First-principles data

compound, space group, system, functional, average surface energy of the two slab faces [J/m^2], mean tensile surface stress averaged over in-plane directions [N/m]
Mn₂S₃, #148, "(0001) surface plane, terminated by 3 S, with 3 Mn beneath and, on the other side, Mn-terminated, with 3 S beneath", DFT (r2SCAN), 0.55, 0.3
Y₂Pd, #62, "(100) surface plane, terminated by a half-occupied layer of Y, with Y beneath and, on the other side, terminated by a half-occupied layer of Y, with Y and Pd beneath", DFT (r2SCAN), 1.22, 1.8
SrIrPdGaSn, #129, "(001) surface plane, Sr-terminated, with Ir beneath and, on the other side, Sn-terminated, with 2 Pd beneath", DFT (r2SCAN), 1.01, 1.3
SrPdCuAl, #160, "(10-14) surface plane, terminated by a half-occupied layer of Cu, with SrAl beneath and, on the other side, terminated by a half-occupied layer of Cu, with Pd beneath", DFT (r2SCAN), 1.01, 0.8
MgFeIr4Ga2, P4/mmm, "(101) surface, ending in half a plane of Ir over 2 Ga, 2 Ir and MgFe and, on the other side, ending in half a plane of Ir over MgFe, 2 Ir and 2 Ga", DFT (r2SCAN), 2.48, 2.5
Ag₂InSnS₄, #31, "(100) surface plane, S-terminated, with 2 Ag beneath and, on the other side, InSnS₂-terminated, with S beneath", r2SCAN+rVV10, 0.34, -0.3
V₂PdPt₃, #25, "(001) surface plane, Pt-terminated, with V, Pt and Pt beneath and, on the other side, Pd-terminated, with V beneath", DFT (r2SCAN), 2.11, 2.8
LaCr₄Al₈, #139, "(110) surface plane, terminated by 2 Cr, with 2 Al beneath and, on the other side, terminated by 2 Al, with 2 Al and LaCr₂ beneath", DFT (r2SCAN), 1.72, 1.0
YCoC₂, #38, "(111) surface plane, C-terminated, with C and Y beneath and, on the other side, Co-terminated, with Y beneath", DFT (r2SCAN), 1.65, 0.3
Mn2Al3, P4132, "(100) surface, ending in Al over Mn", DFT (r2SCAN), 1.53, 1.0
Cu₄Si, #87, "(110) surface plane, Cu-terminated, with Si beneath and, on the other side, Cu-terminated, with Cu beneath", DFT (r2SCAN), 1.72, 0.8
spinel Co₃S₄, -, "(311) surface plane, Co-terminated, with 3 S beneath and, on the other side, terminated by 3 S, with S beneath", DFT (r2SCAN), 1.09, 0.1